Simulation summary

## titanium(IV) selenide, nanosheet
DFT (PBE) results
E_vac − EF: 5.48 eV